Simulation summary

Formula & Symmetry & System & Theory & Remark & Result \\
\hline
NiSi8Ti3 & Pm-3m, #221 & - & LDA & - & density of states within about 0.4 eV of the Fermi energy 0.633 states/eV per atom; shear modulus (VRH average) 31.18 GPa; Hill-averaged Young's modulus 85.61 GPa; C11 133.0 GPa; C12 102.0 GPa; C44 49.55 GPa \\
Ge3Ta5 & P6_3/mcm, #193 & - & PBEsol & doubtful & density of states within about 0.4 eV of the Fermi energy 0.640 states/eV per atom \\
HfNbO4 & Pmn2_1, #31 & - & PBEsol & - & density of states within about 0.4 eV of the Fermi energy 0.486 states/eV per atom \\
C2Nb3P4Ta3 & P-3m1, #164 & at the lattice parameters of Ta3Nb3C2As4 & LDA & - & density of states within about 0.4 eV of the Fermi energy 0.766 states/eV per atom \\
IrNi7Si8 & Cm, #8 & - & PW91 & - & density of states within about 0.4 eV of the Fermi energy 0.289 states/eV per atom \\
AgCoGa & P3m1, #156 & moments aligned ferromagnetically & PBEsol & - & density of states within about 0.4 eV of the Fermi energy 0.818 states/eV per atom; DOS spin polarization near E_F -48.71 %; maximum local spin moment 1.170 Bohr magnetons \\
trivanadium tetrasulfide & P6_3/m, #176 & uniaxial strain ∥ [11-20]: +1.6%, transverse dimensions constant & r2SCAN & - & density of states within about 0.4 eV of the Fermi energy 0.516 states/eV per atom; strain energy 1.710 meV atom⁻¹; uniaxial stress (tension positive) 2.088 GPa \\
Ta3WO8 & P2/m & - & PBE & - & density of states within about 0.4 eV of the Fermi energy 0.374 states/eV per atom \\
Pb6C5Ge & P31m & - & PBE & - & density of states within about 0.4 eV of the Fermi energy 0.090 states/eV per atom \\
Hf3SiSe8 & C2/m & - & PBE & - & density of states within about 0.4 eV of the Fermi energy 0.229 states/eV per atom \\
HfMo4N6Zr & P312, #149 & -0.5% (0001) biaxial strain & r²SCAN+SOC & - & density of states within about 0.4 eV of the Fermi energy 0.297 states/eV per atom \\
Mo3S8Ta & Imm2, #44 & +4.5% biaxial strain in (010), no Poisson relaxation & LDA & - & density of states within about 0.4 eV of the Fermi energy 0.267 states/eV per atom; strain energy 58.34 meV atom⁻¹; average in-plane normal stress (+ tensile, − compressive) 11.15 GPa \\